Computed values

VTaC2 [R-3m] by DFT-LDA => electronic density of states near the Fermi level (within about 0.2 eV) 0.393 states/eV per atom, mean magnitude of the group velocity on the Fermi surface 5.056 10⁵ m/s
CaNiZnP2 [I-4m2], neutral H interstitial defect, 25-atom cell, chemical potentials of the pure elements by DFT (PBE) (remark: doubtful: it includes the strain energy of another functional's geometry) => E_form 0.92 eV
Ge2Sb4Se3Te5 [Cm] by rev-vdW-DF2 => average interlayer spacing 13.49 Å
MoRuN2 [P63/mmc] by PET-OMat-S (machine-learned potential) => elastic constant C44 77.95 GPa, Poisson's ratio from the Hill-averaged bulk and shear moduli 0.323, v_L (polycrystal) 6.855 km/s, polycrystalline shear wave velocity 3.505 km/s, elastic Debye temperature θ_D 541.8 K
MgCdZn2S4 [R3m] by PET-OMAD-S (machine-learned potential) (remark: without LO-TO splitting) => ω_max(Γ) 382 cm^-1
Si3Ge [P-4m2] by r2SCAN meta-GGA => lattice parameter a 3.884 Å, lattice constant c 5.486 Å
HfGe2 [Cmcm] by DFT-LDA => electronic density of states near the Fermi level (within about 0.2 eV) 0.265 states/eV per atom
(100)-oriented WGeSi surface [I4mm], film 4.9 angstroms in thickness by DFT-LDA => workfunction 5.04 eV
TeCrO6 [Pm], freestanding sheet, 1 layer thick by HSE06 hybrid DFT => theoretical E_g^dir 2.767 eV
bismuth monotelluride [P-3m1], substitutional Cl on the Te site (site 3 of 3), 1/18 substitution by rVV10 => theoretical HOMO-LUMO gap 0.000 eV
Sn4S7Se [Pm], sheet, 2 layers by HSE06 hybrid DFT (remark: doubtful) => ionisation energy 7.18 eV
YLuCl6 [C2], freestanding sheet, 4-layer-thick film by PBE+D3(BJ) => electron affinity (EA) 3.40 eV
zirconium nitride [P63/mmc], neutral N self-interstitial, 36-atom host supercell, N-rich regime by DFT (PBEsol) => E_form 2.76 eV
YSc2N3 [P-3m1] by DFT (PBEsol) => ΔE_f -1.98 eV atom⁻¹
BiSb3Se3Te3 [Cm] by PBE+D3(BJ) => V/N 29.3 Å³ per atom
MnFe3B2 [Fmm2] by DFT-LDA => V/N 8.2 Å³ per atom